Calculated properties

- the reaction MoO2Cl2* + SiI3* → MoO2Cl* + SiClI3* on Mo/Si-terminated tetragonal MoSi2(110): r2SCAN+rVV10//rev-vdW-DF2 (remark: this method puts whole depositions too far uphill) reaction energy with each species adsorbed separately 0.67 eV
- Ru(C2H5)Cl(CO)3* + H* → RuCl(CO)3* + C2H6* on RuAl(110) (Al/Ru termination): RPBE//rev-vdW-DF2 (remark: this method puts whole depositions too far uphill; a ligand is bound by another atom than usual) reaction energy with each species adsorbed separately -0.11 eV
- dissociation of adsorbed CH3OH into adsorbed CH3O and H on Ru(10-15) at an EtCp precoverage of 1.8 nm⁻², in-plane cell area 1.69 nm²: rev-vdW-DF2 (remark: not checked against measurements) reaction energy with each species adsorbed separately -1.04 eV
- elementary step Ir(cyclo[C(CHCH3)CHCHCHCH])(COD)* → Ir(COD)* + cyclo[C(CHCH3)CHCHCHCH]* over Ir(211), cod: 1,5-cyclooctadiene: rev-vdW-DF2 (remark: this method puts whole depositions too far uphill; an adsorbate's ring lies on the surface, and has nearly left its metal) reaction energy with each species adsorbed separately -1.09 eV
- surface step SiCH3* → CH3* + Si* on the Ni termination of δ-Ni2Si(100) (cell axes b < a < c) covered beforehand with 2.9 PF3 per nm², in-plane cell area 1.05 nm²: rev-vdW-DF2 (remark: not checked against measurements) reaction energy with each species adsorbed separately 0.37 eV
- (2×1)-reconstructed Si(100) carrying one Cl on every dimer atom, etch step (*Si)SiCl3 + *Si-Cl → *Si-*Si + SiCl4(g), where the two that stay were already bonded before the step (SiCl4 leaving, with a neighbour's Cl; once the site has reacted with 2 Cl2; Ge in place of one of the site's Si neighbours), surface area of 1.18 nm² per cell: HSE06-D3(BJ)//r2SCAN+rVV10 (remark: not checked against measurements; includes the strain of a crowded layer; the atom is taken from another neighbour than the equation's) reaction energy (to separated products), optimal site found -1.12 eV
- reaction HfCl* → Hf* + Cl* on the Hf/N-terminated HfN(100) surface: r2SCAN+rVV10//rev-vdW-DF2 (remark: this method puts whole depositions too far uphill) reaction energy with each species adsorbed separately 0.54 eV
- Ta(110) with its terrace covered by 0.8 Cl per nm², etch step *Ta + *Cl → TaCl(g) (the Ta is an adatom, and takes Cl from the terrace), surface area of 1.23 nm² per cell: rev-vdW-DF2//r2SCAN+rVV10 (remark: not checked against measurements; its electronic state is in doubt) surface reaction energy before product desorption 0.45 eV, reaction energy to the most stable adsorbed product state found 0.42 eV
- reaction Rh(MeCp)(chd)* + O* → Rh(MeCp)* + cyclo[CH(O)CHCH2CH2CHCH]* on Rh(100), chd: 1,3-cyclohexadiene: optB88-vdW//rev-vdW-DF2 (remark: this method puts whole depositions too far uphill; an adsorbed state has a lower form, perhaps behind a barrier; a ligand is bound by another atom than usual; an adsorbate's ring lies on the surface, and has nearly left its metal) reaction energy with each species adsorbed separately -2.21 eV
- Al(CH3)2Cl2* + NiCl* -> Al(CH3)Cl2* + Ni(CH3)Cl* on Al-terminated Ni2Al3 (10-11): optB88-vdW//rev-vdW-DF2 (remark: this method puts whole depositions too far uphill) reaction energy with each species adsorbed separately -0.36 eV
- non-crystalline Si3N4 with areal densities of 4.3 fluorine atoms/nm² and 4.3 NH groups/nm², etch step (*N)3SiF + H(g) → (*N)2SiHF + *N• (H• breaking the Si-N back bond, from the Si side), reactive Si starting with F, N, N, N neighbours at 1.58, 1.73, 1.77, 1.80 Å, losing its 1.80 Å bond, 1.16 nm² simulation cell: HSE06-D3(BJ)//r2SCAN+rVV10 (remark: not checked against measurements; its edge-sharing tetrahedra may be unusually reactive; one patch of a glass that a learned potential made; one site of one small amorphous model; the surface is metastable, as it has a lower form) energy change on forming the product from the separated reactants -0.40 eV
- loss of one H atom from adsorbed CH2C(C)NCCHN to the Co/Si-terminated CoSi2(110) surface, leaving CHC(C)NCCHN* and H*: RPBE//rev-vdW-DF2 (remark: not checked against measurements) reaction energy with each species adsorbed separately 0.25 eV